Computed values

formula, symmetry, theory, result
ZnWO4, P2/c, r²SCANh, electronic dielectric constant 4.60; min. optical phonon freq. (Γ point) 88 1/cm; maximum zone-center phonon frequency with LO-TO splitting 923 1/cm
monoclinic Hg₃As₄O₈, P2/c, r²SCAN+rVV10, computed minimum direct energy gap 2.62 eV